[DFT-HSE06] Ga₃PtSc₂YGe₂ in Amm2, #38, (0 1 0) surface, thickness t = 17.8 Å: work function = 3.37 eV
[DFT-PBEsol] Al₄Ni₂Co in R3̄m, #166: average volume per atom = 12.8 A^3/atom